First-principles data

formula & symmetry & system & method & remark & result \\
\hline
HfO2 & Pca21 & Y on Hf's site, charge 0, spin 1/2, about C1 symmetry, nucleus: O with 3 Hf at 2.05 to 2.15 Å, 2.71 Å from the atom with the most spin & DD-PBE0 on HSE06 geometries & a lower, rearranged state exists; the defect's images may have set the spin's place; the electron may be partly the host's own & a$_{iso}$(¹⁷O) -5.14 MHz; ¹⁷O anisotropic HFCC A$_{aniso}$ (A∥ = A$_{iso}$ + 2A_aniso) -6.86 MHz; ¹⁷O quadrupolar coupling constant C$_{Q}$ 1.06 MHz; net spin within the atom's Voronoi cell 0.038 electrons \\
alpha-Al$_{2}$O$_{3}$ & R$\bar{3}$c & complex formed by Mg replacing Al and Mg replacing Al, charge +1, spin 3/2, about C1 symmetry, nucleus: O with 4 Al at 1.87 to 2.03 Å, 3.84 Å from the atom with the most spin & DFT-HSE06 & the ground state is unsure & a$_{iso}$(¹⁷O) -2.81 MHz; ¹⁷O anisotropic HFCC A$_{aniso}$ (A∥ = A$_{iso}$ + 2A_aniso) -4.66 MHz; ¹⁷O quadrupolar coupling constant C$_{Q}$ 1.27 MHz; asymmetry of the EFG tensor 0.75; net spin within the atom's Voronoi cell 0.079 electrons; local s-channel spin population (PAW-sphere projection) 0.002 electrons \\
monoclinic ZrO$_{2}$ & - & Ga replacing Zr, charge +2, spin 3/2, about C1 symmetry, nucleus: O with 3 Zr at 2.18 to 2.24 Å, 2.62 Å from the atom with the most spin & DFT-HSE06 & a lower, rearranged state exists & a$_{iso}$(¹⁷O) -16.0 MHz; ¹⁷O anisotropic HFCC A$_{aniso}$ (A∥ = A$_{iso}$ + 2A_aniso) -40.6 MHz; ¹⁷O quadrupolar coupling constant C$_{Q}$ -13.5 MHz; asymmetry of the EFG tensor 0.03; net spin within the atom's Voronoi cell 0.800 electrons; local s-channel spin population (PAW-sphere projection) 0.012 electrons \\
HfZrO$_{4}$ & Pc & complex formed by F replacing O and Ti replacing Hf, polar orthorhombic phase, Hf and Zr in alternate (001) planes, charge 0, spin 1/2, on the O site with 2 Hf and 1 Zr at a mean 2.11 Å, about C1 symmetry, nucleus: O with 1 Hf at 2.02 Å, 1 Zr at 2.11 Å and 1 Ti at 2.12 Å, 2.12 Å from the atom with the most spin & DD-PBE0 on HSE06 geometries & - & a$_{iso}$(¹⁷O) 2.42 MHz; ¹⁷O anisotropic HFCC A$_{aniso}$ (A∥ = A$_{iso}$ + 2A_aniso) -2.04 MHz; ¹⁷O quadrupolar coupling constant C$_{Q}$ 1.72 MHz; net spin within the atom's Voronoi cell 0.016 electrons \\
α-quartz SiO$_{2}$ & - & complex formed by C replacing O and Li in an interstitial position, charge 0, spin 1/2, about C1 symmetry, nucleus: O with 2 Si at 1.61 to 1.62 Å, 2.81 Å from the atom with the most spin & r²SCAN on HSE06 geometries & in a test radical the isotropic part was over 25% off the all-electron value & a$_{iso}$(¹⁷O) -11.3 MHz; ¹⁷O anisotropic HFCC A$_{aniso}$ (A∥ = A$_{iso}$ + 2A_aniso) -4.48 MHz \\